Computed values

Compound, System, Method, Remark, log10 of the rate constant for desorption in s⁻¹ at 200 °C, log10 of the rate constant for desorption in s⁻¹ at 300 °C, log10 of the rate constant for desorption in s⁻¹ at 400 °C
N(CH3)3 adsorbed on RhAl(110) exposing both Al and Rh atoms, -, detailed balance with unit sticking on rev-vdW-DF2, this method missed its lab check on binding energies, 6.7, 8.4, 9.5
TiCpCl3 adsorbed on Al-terminated γ-TiAl(110), -, detailed balance with unit sticking on optB88-vdW//rev-vdW-DF2, the same calculation in rev-vdW-DF2 missed its lab check on binding energies, 5.9, 7.8, 9.0
SiH3CH3 adsorbed on the (010) surface of ScSi with mixed Sc/Si termination (lattice parameters c < a < b), -, detailed balance with unit sticking on r²SCAN+rVV10//rev-vdW-DF2, the same calculation in rev-vdW-DF2 missed its lab check on binding energies, 3.6, 5.7, 7.2
Co(acac)3 adsorbed on Co/Si-terminated CoSi(100), acac: acetylacetonate, detailed balance with unit sticking on rev-vdW-DF2, this method missed its lab check on binding energies, -1.8, 2.3, 5.1